| Compound | Theory | Nearest-neighbour Si_ads–Ir_surf distance [angstrom] | Nearest-neighbour Cl_ads–Ir_surf distance [angstrom] | Intra-adsorbate Si–H bond length [angstrom] | Intra-adsorbate Si–Cl bond length [angstrom] |
|---|---|---|---|---|---|
| SiH2Cl_ads on iridium (111) | rev-vdW-DF2 | 2.31 | 2.49 | 1.49 | 2.22 |